1. Pd/Pt(111) at +2% strain, 50 °C: VASP (RPBE) minimum exchange energy with the second layer -0.04 eV, E_ads,CO -1.55 eV, CO–metal stretching vibration frequency in the atop geometry 450 cm-1, C–O stretching wavenumber of CO adsorbed at a top site 2062 cm-1
2. Au/Ag(111), 25 °C, 1 Pa: our DFT code (PBE) minimum exchange energy with the second layer -0.04 eV, forward barrier of the O + H step 0.83 eV, forward activation energy of the OH + H step 0.44 eV